Simulation summary

Formula  Symmetry  Theory  B0 [GPa]
MgY2Zn  Fm-3m  HSE  50